Calculated properties

trigonal platinum nickel silicide (PtNiSi) in P3m1, trigonal
functional: HSE06
average DOS within approximately ±0.2 eV of the Fermi level: 0.286 states/eV per atom

rhombohedral Ta₂WAl₃ intermetallic in R3̄m, rhombohedral, lattice fixed to that of Hf₂WAl₃
functional: HSE06
average DOS within approximately ±0.2 eV of the Fermi level: 0.514 states/eV per atom

trigonal BaSi2 in P-3m1
functional: PBEsol+SOC
average DOS within approximately ±0.2 eV of the Fermi level: 0.329 states/eV per atom
average Fermi velocity: 5.502 10⁵ m/s

tetragonal Cu₃SbTe₄ in I4̄2m, tetragonal
functional: r²SCAN
average DOS within approximately ±0.2 eV of the Fermi level: 0.296 states/eV per atom